DFT results

[r2SCAN+rVV10] clean W(110) surface, reaction Mo(PhEt)2 → C16H19Mo* + H* (by C-H scission; Mo(PhEt)2 = bis(ethylbenzene)molybdenum) at a full inhibitor layer of acetylacetone (enol) (bound by Hacac → C5H7O2* + ½ H2; 2.7 per nm²), 1.48 nm² surface unit cell (remark: not checked against measurements; an unconfirmed saddle): transition-state energy referenced to the reactants at infinite separation = 1.06 eV, activation energy from the adsorbed state = 1.82 eV, shift of the transition-state energy by the inhibitor, inhibited less uninhibited surface, each at its best site = 4.96 eV
[HSE06-D3(BJ)//r2SCAN+rVV10] model SiOCH: methylated a-SiO2, 2.8 Si-CH3 nm⁻², 1.4 OH nm⁻², reaction O-[C3H9Si]* + RuCpEt(CO)2 → O-Ru(C5H5)(CO)2* + [C3H9Si]Et (RuCpEt(CO)2 = dicarbonyl(cyclopentadienyl)(ethyl)ruthenium) at a full inhibitor layer of (dimethylamino)trimethylsilane (bound by SiMe3(NMe2) + H* → SiC3H9* + C2H7N; 0.7 per nm²), 1.45 nm² surface unit cell (remark: not checked against measurements; a higher saddle may lie on the way; a spectator ligand has slipped on or left its metal; one patch of a glass that a learned potential made; the slab may have a lower form): transition-state energy referenced to the reactants at infinite separation = 3.09 eV, activation energy from the adsorbed state = 3.80 eV
[rev-vdW-DF2//r2SCAN+rVV10] clean Ru(0001) surface, reaction [C5H6O2]H* + TiCl4 → [C5H6O2]TiCl3* + HCl at a full inhibitor layer of acetylacetone (enol) (bound by Hacac → C5H7O2* + ½ H2; 2.5 per nm²), 1.57 nm² surface unit cell (remark: not checked against measurements; the top may be a constrained point on the way into the layer): transition-state energy referenced to the reactants at infinite separation = -0.35 eV
[r2SCAN on r2SCAN+rVV10 geometries] hydrogenated amorphous silicon carbonitride (SiCN:H) with 39% H (modelled as Si36N22C28H54), reaction Si-CH3 + HF → Si-F + CH4 of one molecule with one Si-CH3 bond, lowest found in a search over such bonds (remark: barely checked against measurements; the glass is a bond-switching model; probably about 0.2 eV too low, to judge by coupled cluster on molecules): transition-state energy relative to the gas-phase molecule and pristine glass = 1.16 eV
[rev-vdW-DF2//r2SCAN+rVV10] a-HfO2 with a surface OH coverage of 6.7 per nm², reaction O-H* + HfCl4 → O-HfCl3* + HCl at a full inhibitor layer of ethanethiol (bound by EtSH + OH* → C2H5S* + H2O; 3.3 per nm²), less one molecule per cell,, 1.19 nm² surface unit cell (remark: not checked against measurements; one patch of a glass that a learned potential made): transition-state energy referenced to the reactants at infinite separation = -0.36 eV, activation energy from the adsorbed state = 1.31 eV, shift of the transition-state energy by the inhibitor, inhibited less uninhibited surface, each at its best site = 0.96 eV, overall reaction energy, separated reactants to separated products = -0.33 eV
[r2SCAN on r2SCAN+rVV10 geometries] a-Hf2Si2O5N2, reaction Hf-O + H2O → Hf-OH + H-O of one molecule with one Hf-O bond, single site chosen for a low-energy product: bond length 1.96 Å, Hf under attack with 6 O neighbors, departing O with 2 Hf neighbors and a bond angle of 147° (remark: barely checked against measurements; a learned potential made the glass; other bonds change too; probably about 0.2 eV too low, to judge by coupled cluster on molecules; the search is unsure in glasses with a metal; the attacked bond doesn't fully break): transition-state energy relative to the gas-phase molecule and pristine glass = -0.47 eV, transition-state energy above the molecule's lowest state beside the bond = 1.08 eV
[HSE06-D3(BJ)//r2SCAN+rVV10] amorphous Si3N4 with 4.3 NH2 and 4.3 NH per nm², reaction N-H* + WCl5 → N-WCl4* + HCl at a full inhibitor layer of acetic acid (bound by AcOH + NH2* → C2H3O2* + NH3; 4.3 per nm²), 1.16 nm² cell (remark: not checked against measurements; its edge-sharing tetrahedra may be unusually reactive; one patch of a glass that a learned potential made; the slab has a lower form): transition-state energy referenced to the reactants at infinite separation = 0.55 eV, activation energy from the adsorbed state = 1.60 eV, shift of the transition-state energy by the inhibitor, inhibited less uninhibited surface, each at its best site = 2.32 eV, ΔE, separated reactants → adsorbed products = -0.92 eV, overall reaction energy, separated reactants to separated products = -0.36 eV
[optB88-vdW//r2SCAN+rVV10] clean Cu(111) surface, reaction Hf(NEtMe)4 → Hf(NEtMe)3* + NEtMe* (Hf(NEtMe)4 = tetrakis(ethylmethylamido)hafnium) at a full inhibitor layer of ethanol (bound by EtOH → C2H5O* + ½ H2; 4.7 per nm²), less one molecule per cell,, 1.48 nm² surface unit cell (remark: not checked against measurements; from a constrained structure, not a true saddle; the inhibitors move aside, over an unknown barrier): transition-state energy referenced to the reactants at infinite separation = -0.67 eV, activation energy from the adsorbed state = 0.56 eV, shift of the transition-state energy by the inhibitor, inhibited less uninhibited surface, each at its best site = 0.43 eV
[optB88-vdW//r2SCAN+rVV10] bare Mo(110), reaction [C4H9S]* + Ru(EtCp)2 → EtCp* + [C4H9S]Ru(EtCp) (Ru(EtCp)2 = bis(ethylcyclopentadienyl)ruthenium) at a full inhibitor layer of butanethiol (bound by BuSH → C4H9S* + ½ H2; 5.9 per nm²), 1.54 nm² cell (remark: not checked against measurements; a structure isn't fully relaxed; an inhibitor lifts off the surface, over an unknown barrier; from a constrained structure, not a true saddle): transition-state energy referenced to the reactants at infinite separation = 8.45 eV, activation energy from the adsorbed state = 9.10 eV
[rev-vdW-DF2 on r2SCAN+rVV10 geometries] phosphosilicate glass with one P to eight Si (modelled as Si32P4O74), reaction Si-O + H2O → Si-OH + H-O of one molecule with one Si-O bond, at one 1.65 Å bond picked for a low product, with the attacked Si bonded to 4 O, and the leaving O to 1 P and 1 Si at an angle of 130° to the bond (remark: barely checked against measurements; the glass is a bond-switching model; probably about 0.2 eV too low, to judge by coupled cluster on molecules): transition-state energy relative to the gas-phase molecule and pristine glass = 0.59 eV, transition-state energy above the molecule's lowest state beside the bond = 0.80 eV
[rev-vdW-DF2//r2SCAN+rVV10] Cu native-oxide surrogate, Cu2O(100) with 5.6 bridging OH per square nanometer, reaction O-H* + MoCl5 → O-MoCl4* + HCl at a full inhibitor layer of ethanol (bound by EtOH + OH* → C2H5O* + H2O; 5.6 per nm²), less one molecule per cell,, 1.43 nm² surface unit cell (remark: not checked against measurements; an unconfirmed saddle): transition-state energy referenced to the reactants at infinite separation = -0.33 eV, activation energy from the adsorbed state = 0.77 eV, shift of the transition-state energy by the inhibitor, inhibited less uninhibited surface, each at its best site = 1.16 eV
[r2SCAN on r2SCAN+rVV10 geometries] a-Ta2O5, reaction Ta-O + NH3 → Ta-NH2 + H-O of one molecule with one Ta-O bond, lowest obtained in a survey of bonds of the same type (remark: barely checked against measurements; a learned potential made the glass; probably about 0.2 eV too low, to judge by coupled cluster on molecules; the search is unsure in glasses with a metal; the attacked bond doesn't fully break; includes a lasting rearrangement of the glass; a higher saddle may lie on the way): transition-state energy relative to the gas-phase molecule and pristine glass = 0.27 eV